Calculated properties

amorphous phase of InGaZnO₄ (3 K/ps quench), O atom (bonded to 3 In; 3.56 Å from the defect) at interstitial H (charge -1; as a hydroxyl; nearest metals In at 2.3 Å, Ga at 2.5 Å, In at 2.5 Å, Ga at 2.8 Å and Zn at 3.0 Å); r2SCAN meta-GGA (remark: not checked against measurements; a learned potential made the glass; metals trap two of the electrons, and in HSE06 such forms are almost never as stable as charge +1; without the cell's charged background, about 0.2 eV higher per unit of positive charge; with the core hole its sign may differ); initial-state O 1s binding-energy shift (relative to its element's mean in the defect-free film) -0.54 eV; initial-state O 1s binding-energy shift (relative to the same atom without the defect) 0.02 eV